## bare Cu(111), surface Cu atom (bonded to 9 Cu, and to Bi of the adsorbate; level with the adsorbate-free surface's top heavy atom; one of 3 alike) beside reacted BiCl3 (split into Bi (on Cu) and 3 × Cl (on Cu)), coverage 1.14 per nm²
r2SCAN+rVV10 results
remark: other products may be lower
shortest bond length Cu-Cu: 2.44 Å
longest bond length Cu-Cu: 2.61 Å
bond length Cu-Bi (to the adsorbate): 2.59 Å